Computed values

Zn-doped γ-InSe (space group R3m), 6.25% Zn on the In sublattice, 1.1×10²¹ cm⁻³, bulk layered crystal, periodic array of neutral dopants, site beside 3 Se and 1 In (in its layer's lower half, along z), at the undoped r2SCAN+rVV10 lattice, site symmetry 3m; r2SCAN+rVV10 (remark: not checked against measurements; another form is close in energy, and other methods may prefer it); average distance from Zn to its nearest neighbors: 2.516 Å; minimum nearest-neighbour distance of Zn: 2.462 Å; largest first-shell Zn–neighbor separation: 2.678 Å; off-site displacement of the zinc atom: 0.16 Å; magnetic moment per dopant atom: 0.35 μ_B; average bond length of the replaced host atom before doping: 2.680 Å